band alignment in G0W0 (on r2SCAN's bands) run on Bi2AsS2 (P-1), (001) surface finished: ionisation energy by G0W0 at the most stable face = 6.28 eV, electron affinity by G0W0 = 5.27 eV
band alignment in G0W0 (on r2SCAN's bands) run on orthorhombic Li2CdCl4 (Imma), (1 1 0) surface plane finished: ionisation energy by G0W0 at the most stable face = 9.45 eV, electron affinity by G0W0 = 2.90 eV
band alignment in G0W0 (on r2SCAN's bands) run on tetragonal CdInAlTe4 (I-4), (1 0 2) surface plane (remark: about 0.3 eV more on a face of like energy) finished: ionisation energy by G0W0 at the most stable face = 6.55 eV, electron affinity by G0W0 at the most stable face = 4.11 eV
band alignment in G0W0 (on r2SCAN's bands) run on rhombohedral Al4C3 (R-3m), (0001) surface finished: ionisation energy by G0W0 at the most stable face = 4.99 eV, electron affinity by G0W0 = 2.59 eV
band alignment in G0W0 (on r2SCAN's bands) run on trigonal MoSeS (P-3m1), (0001) surface plane (remark: about 0.7 eV less on a face of like energy) finished: ionisation energy by G0W0 at the most stable face = 6.05 eV, electron affinity by G0W0 = 4.84 eV
band alignment in G0W0 (on r2SCAN's bands) run on Ga4GeC4 (P63mc), (0001) surface finished: ionisation energy by G0W0 at the most stable face = 4.03 eV, electron affinity by G0W0 = 2.45 eV